{"compound": "an O vacancy near the interface of SiO2 on the polar faces of 4H-SiC", "system": "2.6 Å into the amorphous SiO2 from interface 1, the Si face, (0001), of 4H-SiC against SiO2", "method": "r2SCAN", "remark": "one site in one model; a metastable level in HSE06; the carrier is trapped on other atoms nearby; the same calculation in HSE06 missed its lab check", "ε(+2/+1) − E_VBM, 4H-SiC [eV]": 0.61}